Computed values

Task: estimate the DFT (r2SCAN) result for BaSrMn2O6 [P-6m2] (-1.2% uniaxial strain along [1-100]) (remark: not the ground state).
Answer: maximum spin magnetic moment on a single atom 2.805 μ_B, E_strained − E_unstrained 1.013 meV per atom and applied uniaxial stress (σ > 0 for tension) -1.809 GPa

Q: What does DFT (PBE) give for FeCoSi₄ [Cmce]?
A: The maximum spin magnetic moment on a single atom is 0.000 μ_B.

Task: estimate the WC result for HfVN2 [P4/mmm] (spins ferromagnetic) (remark: doubtful).
Answer: maximum spin magnetic moment on a single atom 0.797 μ_B

Task: estimate the DFT (PBE) result for LiCaTiH6 [F-43m].
Answer: maximum spin magnetic moment on a single atom 0.494 μ_B